First-principles data

crystal	space group	method	mass density [g/cc]	average nearest-neighbor distance ⟨dNN⟩ [Å]	length of lattice vector a [Å]	cell length c [Å]	mean nearest-neighbour (NN) distance of bismuth for a coordination number of 4 [Å]	mean nearest-neighbour (NN) distance of scandium for a coordination number of 4 [Å]
Sc7BiO4S8	I4mm	r2SCAN+D3(BJ)	3.989	2.303	5.188	26.11	2.291	2.354